BiCr2CsO8 in C2/m, #12
functional: DFT (r2SCAN)
splitting of the top two valence bands: 0.75 eV

pyrochlore O7Ru2Sm2
functional: DFT (r2SCAN)
average Bader volume per Sm atom: 14.6 Å3
average Bader volume per Ru atom: 11.2 Å3
average Bader volume per O atom: 12.1 Å3